DFT results

When the (Y_Zr–C_O) defect complex in ordered Hf0.5Zr0.5O2 (Pc) (polar orthorhombic phase, Hf and Zr in alternate (001) planes, charge +1, on the O site with 2 Zr at 2.04 to 2.16 Å and 1 Hf at 2.13 Å) is calculated with r²SCAN, the Q_O (Bader, single atom at r = 2.3 Å from the defect centre) is -1.21 e, the Q_O (Bader, single atom at r = 2.4 Å from the defect centre) is -1.33 e, the Q_O (Bader, single atom at r = 2.5 Å from the defect centre) is -1.32 e, the Q_O (Bader, single atom at r = 2.6 Å from the defect centre) is -1.21 e, the Q_Hf (Bader, single atom at r = 2.7 Å from the defect centre) is 2.44 e and the Q_O (Bader, single atom at r = 2.7 Å from the defect centre) is -1.33 e.